Computed values

## Ag2Cu3InSn2 (Pm), +1.5% shear strain between [001] and [010]
PET-MAD-S 1.6 (machine-learned potential) results
strain energy E_s: 0.280 meV per atom
shearing stress: 0.339 GPa

## rhombohedral KBe₂BO₃F₂ (R3̄c), +2.4% strain along [0001], no Poisson relaxation
DFT-PBEsol results
strain energy E_s: 0.333 meV per atom
uniaxial stress (+ tensile, − compressive): 0.695 GPa